DFT results

r²SCAN predicts that monoclinic Mg₅MnSe₆ (No. 12) has a shear modulus of 45.3 GPa, a Young's modulus of 111 GPa, a Poisson ratio of 0.22, a density of 4.40 g/cm³, a hydrostatic bulk modulus of 67.2 GPa and a universal anisotropy index of 0.00.
r2SCAN+rVV10 gives monoclinic P₂O₃ (No. 14) a hole density of states mass of 1.7 m_e, an effective density of valence states at 300 K of 5.3e+19 per cm³ and a distance to the next valence band of 0.14 eV.
r²SCAN predicts that V2NiRh9 (P4/mmm) has a plasma frequency of 3.92 eV, a rms Fermi velocity of 3.02 ×10⁵ m/s, a resistivity times mean free path of 11.1 ×10⁻¹⁶ Ω m², a lowest plasma frequency of 3.70 eV, a highest plasma frequency of 4.03 eV and a resistivity times mean free path along best axis of 10.4 ×10⁻¹⁶ Ω m².
r2SCAN+rVV10 gives Ba4AsP2 (I-42d) a site moments (As) of 0.18 μB and a site moments (P) of 0.16 μB.
r²SCAN predicts that tetragonal Zn₃Ga₂Cr₁₂S₂₄ (No. 119) has an electrons per atom (filled shells, Zn 3d) of 10, a band centre from the valence band top (filled shells, Zn 3d) of -6.97 eV, an electrons per atom (filled shells, Ga 4s) of 1.0, a band centre from the valence band top (filled shells, Ga 4s) of -8.39 eV, an electrons per atom (filled shells, Ga 4p) of 1.6 and an electrons per atom (filled shells, Cr 3d) of 4.7.
r²SCAN gives orthorhombic Sc₂HfZr₂ (No. 63) an elastic constant (C11) of 97.7 GPa, an elastic constant (C12) of 61.8 GPa, an elastic constant (C13) of 64.3 GPa, an elastic constant (C22) of 101 GPa, an elastic constant (C23) of 63.3 GPa and an elastic constant (C33) of 95.6 GPa.
r²SCAN predicts that post-perovskite CaIrO₃ has a permittivity at 633 nm (ε1) of 5.0 and a permittivity at 633 nm (ε2) of 0.53.
r²SCAN predicts that tetragonal NiIr₂Pt (No. 99) has an electrons per atom (filled shells, Ni 3d) of 8.7, a band centre from the Fermi level (filled shells, Ni 3d) of -1.92 eV, an electrons per atom (filled shells, Ir 5d) of 7.9, a band centre from the Fermi level (filled shells, Ir 5d) of -3.89 eV, an electrons per atom (filled shells, Pt 5d) of 8.9 and a band centre from the Fermi level (filled shells, Pt 5d) of -3.92 eV.
r²SCAN predicts that YScAu4Al2 (R-3m) has a permittivity at 633 nm (ε1) of -8.1 and a permittivity at 633 nm (ε2) of 15.
r2SCAN+rVV10 predicts that monoclinic C₁₆H₁₃BrO₂ (No. 4) has a mean Bader basin volume (C) of 10.5 Å³, a mean Bader basin volume (H) of 6.1 Å³, a mean Bader basin volume (O) of 16.2 Å³ and a mean Bader basin volume (Br) of 36.3 Å³.
r²SCAN predicts that hexagonal Ca₂PtGa₃ (No. 194) has an electrons per atom (filled shells, Pt 5d) of 9.0, a band centre from the Fermi level (filled shells, Pt 5d) of -3.71 eV, an electrons per atom (filled shells, Ga 4s) of 1.2, a band centre from the Fermi level (filled shells, Ga 4s) of -6.60 eV, an electrons per atom (filled shells, Ga 4p) of 2.6 and a band centre from the Fermi level (filled shells, Ga 4p) of -3.06 eV.
r2SCAN+rVV10 gives monoclinic SnGe₂Se₃ (No. 11) a nearest neighbours (Ge–Se) of 2.56 Å and a nearest neighbours (Sn–Se) of 2.75 Å.
r²SCAN gives rhombohedral FrNa₂Cu₃P₂ (No. 166) a hole mass (in the ab plane) of 0.37 m_e and a hole mass (along c) of 2.1 m_e.
r2SCAN+U predicts that monoclinic Na₂CrF₄ (No. 14) has a mean Bader basin volume (Na) of 8.2 Å³, a mean Bader basin volume (Cr) of 10.7 Å³ and a mean Bader basin volume (F) of 15.3 Å³.
r²SCAN gives tetragonal CaY₅Ru₄ (No. 123) a resistivity times mean free path along worst axis of 17.7 ×10⁻¹⁶ Ω m².
r2SCAN+U predicts that orthorhombic SrNi₂Ti₂O₇ (No. 42) has a mean Bader basin volume (Sr) of 16.1 Å³, a mean Bader basin volume (Ni) of 8.4 Å³, a mean Bader basin volume (Ti) of 6.8 Å³ and a mean Bader basin volume (O) of 12.2 Å³.
r²SCAN gives rhombohedral Y₃Rh₄Sn (No. 166) a theoretical band gap with spin-orbit coupling of 0.00 eV.
r²SCAN gives monoclinic Ag₃PtCl₆F₂ (No. 12) an energy of formation of -0.80 eV per atom.
r²SCAN predicts that tetragonal Am₂Ti₂O₅S₂ (No. 139) has an electrons per atom (filled shells, O 2p) of 4.8, a band centre from the Fermi level (filled shells, O 2p) of -4.81 eV, an electrons per atom (filled shells, S 3p) of 4.5 and a band centre from the Fermi level (filled shells, S 3p) of -2.62 eV.
r²SCAN predicts that monoclinic Hg₃O(AsO₄) (No. 14) has a hole mass (at 7° from a) of 3.5 m_e, a hole mass (along b) of 7.5 m_e and a hole mass (at 7° from the normal to the ab plane) of 7.7 m_e.
r2SCAN+U predicts that tetragonal Ca₃Fe₂O₆ (No. 139) has a hole mass (in the ab plane) of 0.92 m_e.
r²SCAN predicts that tetragonal TiW (No. 129) has an energy of formation of 0.01 eV per atom.
r²SCAN predicts that rhombohedral TbAl₃ (No. 166) has a shear modulus of 55.7 GPa, a Young's modulus of 135 GPa, a Poisson ratio of 0.21, a density of 5.13 g/cm³, a hydrostatic bulk modulus of 75.6 GPa and a universal anisotropy index of 0.41. Experiment gives TbAl3 (hexagonal) a density of 5.124 g/cm³ (X-ray density).
r²SCAN predicts that AgAl8 (I4/mmm) has a unscreened plasma energy of free electrons of 9.02 eV, a least unscreened plasma energy over polarisations of 8.65 eV, a lowest plasmon of 15.75 eV, a plasmonic quality −ε1/ε2 at 633 nm of 1.3, a sunlight absorbed by an opaque piece of 12 % and a daylight through a 10 nm film of 9 %.
r²SCAN predicts that tetragonal ZrNbAl₂ (No. 123) has a states at the Fermi level of 0.50 per eV per atom.
r²SCAN predicts that orthorhombic La₂Ir₂Sn (No. 71) has a volume of 23.8 Å³ per atom.
r2SCAN+rVV10 gives C2H9NO6P2 (P-1) a mean electron mass of 0.77 electron masses.
r²SCAN predicts that tetragonal Co₂ZnAl₃ (No. 123) has a largest spin moment within a sphere of 0.83 μB.
r²SCAN predicts that trigonal HfTa₃C₂ (No. 164) has a mean Bader charge (Hf) of 1.51 e, a mean Bader charge (Ta) of 0.85 e and a mean Bader charge (C) of -2.04 e.
r²SCAN predicts that tetragonal BaAuIn₆ (No. 123) has a width of hyperbolic range of 0.00 eV and a mean interband ε2 from 800 to 2500 nm of 31.
r2SCAN+rVV10 predicts that trigonal BaCd₂Sb₂ (No. 164) has a distance to the next valence band of 0.00 eV.
r2SCAN+rVV10 gives rhombohedral ScGaTe₂ (No. 166) a permittivity at 633 nm (ε1) of 22 and a permittivity at 633 nm (ε2) of 12.